DFT results

near-interface O vacancy in GeO₂/Ge(001), 5.1 Å into the amorphous GeO2 from interface 2, total charge +1, reaction: among the atoms of Ge-H-Ge, a step that breaks Ge-H and forms O-H
functional: HSE06 hybrid DFT
remark: one path at one site in one model; not checked against measurements
reaction energy: 0.23 eV

zinc-blende BN, C substitutional on N (C_{N}), spin-polarized, total moment 0 μB at charge state +1 and 1 μB at charge state 0
functional: HSE06 hybrid DFT
charge-state transition level (0/+) referenced to the VBM: 0.31 eV
charge-state transition level (0/+) under the CBM: 5.48 eV

rhombohedral BaTiO₃, Mn substitutional on Ti (Mn_{Ti})
functional: HSE06 hybrid DFT
nearest-neighbor Mn-O distance (charge state 0): 1.82 Å
displacement of Mn from the lattice site in charge state 0: 0.09 Å
nearest-neighbor Mn-O distance (charge state -1): 1.87 Å
displacement of Mn from the lattice site in charge state -1: 0.12 Å
nearest-neighbor Mn-O distance (charge state -2): 2.14 Å
displacement of Mn from the lattice site in charge state -2: 0.12 Å

the aqueous reaction SiF3(Ge(SiH3)3) + H2O → SiF3(OH) + GeH(SiH3)3, undissociated molecules at 1 mol/L in pure water, no explicit solvent
functional: ωB97M-V/C-PCM//B3LYP-D4
remark: checked against only a few measurements
Gibbs free energy of reaction at 25 °C: -98.0 kJ/mol